DFT results

Task: estimate the r²SCAN+rVV10 result for Y2SnSe5 in C2/m.
Answer: ρ_calc 4.94 g/cm³, energy above the convex hull of competing phases 79 meV atom⁻¹ and cohesion energy 4.66 eV/atom

Q: What does PBE give for BaCe3O4Cl4 in P4mm?
A: The ρ_calc is 5.29 g/cm³, the energy above the convex hull of competing phases is 44 meV atom⁻¹, the cohesion energy is 5.73 eV/atom and the density of states at the Fermi level is 1.27 per eV per atom.

Q: What does r²SCAN+U give for cubic double perovskite barium magnesium tungstate?
A: The ρ_calc is 7.19 g/cm³ and the energy above the convex hull of competing phases is -54 meV atom⁻¹.

Q: What does PBE give for Li3CoH6 in P2_1/c?
A: The ρ_calc is 1.99 g/cm³, the energy above the convex hull of competing phases is 3 meV atom⁻¹ and the cohesion energy is 2.66 eV/atom.

Q: What does r²SCAN+D4 give for PtTeCl in P2_1/c (non-spin-polarized)?
A: The ρ_calc is 7.68 g/cm³.

Task: estimate the PBE+D3 result for Si2H4Cl3 in P1.
Answer: ρ_calc 1.62 g/cm³

Task: estimate the r²SCAN+rVV10 result for TiClF3 in I4/m.
Answer: ρ_calc 2.76 g/cm³, energy above the convex hull of competing phases 11 meV atom⁻¹ and cohesion energy 4.99 eV/atom

Q: What does r²SCAN+D4 give for C3N3Cl3 (cyanuric chloride) in C2/c?
A: The ρ_calc is 1.99 g/cm³ and the energy above the convex hull of competing phases is 102 meV atom⁻¹.